## Al10Sr3Si2 (I4/mmm), (001) surface plane
DFT-r2SCAN results
WF: 2.46 eV

## NiPrGe3 (Cmmm), (101) surface plane, nonmagnetic calculation
DFT-r2SCAN results
WF: 3.69 eV

## Pt2Fe3La (P6/mmm), (10-11) surface plane
DFT-r2SCAN results
WF: 3.94 eV

## SnSc2CsTe2 (P-3m1), (01-13) surface plane
DFT-r2SCAN results
WF: 3.33 eV

## IrRh3 (P63/mmc), (0001) surface plane
DFT-r2SCAN results
WF: 5.33 eV

## Zr4TiAgIn2 (I4/mcm), (411) surface
DFT-r2SCAN results
WF: 3.89 eV

## Al6Au5O12 (Amm2), (100) surface plane
DFT-r2SCAN results
WF: 5.88 eV

## AlTa2Ti2C3 MAX phase, (10-10) surface plane
DFT-r2SCAN results
WF: 4.21 eV

## WKO3 (Pm-3m), (110) surface plane
DFT-r2SCAN results
WF: 3.55 eV

## YThRu2 (Amm2), (100) surface
DFT-r2SCAN results
WF: 2.97 eV

## orthorhombic PtSi (Pnma), (110) surface
DFT-r2SCAN results
WF: 4.81 eV
expt.: PtSi (Pnma): work function = 5.4 eV (300 K)

## CdNb3 (P4/nmm), (001) surface plane
DFT-r2SCAN results
WF: 4.01 eV

## Hf2NbMo2C4H (C2/m), (30-1) surface plane
DFT-PBEsol results
WF: 3.83 eV

## Al5Ni3S (R-3m), (0001) surface plane, nonmagnetic calculation
DFT-r2SCAN results
WF: 6.81 eV

## SnNiZr (Pnma), (101) surface plane
DFT-r2SCAN results
WF: 4.24 eV

## Nb2TiS6 (P63/mcm), (0001) surface plane
r2SCAN+rVV10 results
WF: 6.30 eV

## Cu2SrSi2 (I4/mmm), (103) surface plane
DFT-r2SCAN results
WF: 3.50 eV

## W4VGe3 (I4/mcm), (101) surface plane
DFT-r2SCAN results
WF: 4.47 eV

## Zr2Hf5N2 (C2/m), (401) surface plane
DFT-r2SCAN results
WF: 3.65 eV

## Zr3As2 (Pnma), (013) surface plane
DFT-r2SCAN results
WF: 3.68 eV

## ScGe2 (Cmcm), (131) surface
DFT-r2SCAN results
WF: 4.06 eV

## Cr2PdO6 (P42/mnm), (101) surface plane
DFT-r2SCAN results
WF: 6.83 eV

## ScLuSb2 (P-3m1), (10-11) surface plane
r2SCAN+rVV10 results
WF: 3.43 eV

## NiWP8 (P-31c), (11-20) surface plane, nonmagnetic calculation
DFT-r2SCAN results
WF: 4.95 eV